Calculated properties

## cristobalite-type boron arsenate (space group I4̄)
r2SCAN results
formation energy from the elements: -1.82 eV atom⁻¹

## Nb3W2SiB2 (space group Fmm2)
r2SCAN results
formation energy from the elements: -0.63 eV atom⁻¹

## BaIr₂O₆ (space group P3̄1m)
r2SCAN results
formation energy from the elements: -1.41 eV atom⁻¹

## Sr₂₁B₆N₂₀ (space group P1)
r2SCAN results
formation energy from the elements: -1.03 eV atom⁻¹

## ZnAl₃₁As₃₁Po (space group Cm)
r2SCANh results
formation energy from the elements: -0.63 eV atom⁻¹

## HgCd11Zn11BeO24 (space group P1)
B3LYP results
formation energy from the elements: -1.36 eV atom⁻¹

## Pt₅Ge₄ (space group I4/m)
PBEsol results
formation energy from the elements: -0.32 eV atom⁻¹

## Tl₂ThTe₃ (space group Pnma)
r2SCAN+rVV10 results
formation energy from the elements: -0.90 eV atom⁻¹

## Th₄N₅H (space group P2/m)
r2SCAN results
formation energy from the elements: -1.71 eV atom⁻¹

## NaFeTiO₄ (space group Pmc2₁)
r2SCAN+U results
formation energy from the elements: -2.47 eV atom⁻¹

## Bi₂O₂(SO₄) (space group C2/c)
r2SCAN+rVV10 results
formation energy from the elements: -1.55 eV atom⁻¹

## BaWS₄ (space group Pnma)
r2SCAN+rVV10 results
formation energy from the elements: -1.24 eV atom⁻¹

## Al₂VO₄ (space group P4₁22)
r2SCAN+U results
formation energy from the elements: -3.03 eV atom⁻¹

## Cs4Li4CrMo3O16 (space group P-43m)
r2SCAN+rVV10 results
formation energy from the elements: -2.29 eV atom⁻¹

## TiNbTc (space group P3m1)
r2SCAN results
formation energy from the elements: -0.29 eV atom⁻¹

## AgAl16O24 (space group C2/m)
r2SCAN results
formation energy from the elements: -3.13 eV atom⁻¹